DFT results

formula	space group	case	theory	result
Br4 Na3 Tl1	Pm-3m, No. 221	(100) slab	r2SCAN+rVV10	E<sub>vac</sub> − E<sub>VBM</sub> (semilocal DFT) 4.04 eV; electron affinity (semilocal DFT) 1.93 eV
Hf3 In2 Lu2 O12	P-1, No. 2	-	r2SCAN	magnetic moment per atom 0.0 μ_B/atom
I3 K1 V1	Fddd, No. 70	-	r2SCAN+U+rVV10	density 4.06 g/cc; energy relative to competing phases 84 meV atom⁻¹
RbKCl2	R-3m	-	r2SCAN+rVV10	formation enthalpy -2.3 eV/atom
Cu5 K1 S4	P-4m2, No. 115	-	r2SCAN	volume per atom 17 A^3/atom
HfAu2	I4/mmm	-	r2SCAN	volume per atom 18 A^3/atom
B1 Ge3 V2 Zr3	P6<sub>3</sub>/mcm, No. 193	-	r2SCAN	largest local moment 1.55 μB; net magnetization 0.00 T; magnitude of the spin polarization at the Fermi level 0.0 %; magnetic energy difference ΔE = E<sub>other</sub> − E<sub>FM</sub> (lowest-energy other order) -85.7 meV per magnetic atom
MnAu4	I4/m	-	r2SCAN	bulk modulus K 142 GPa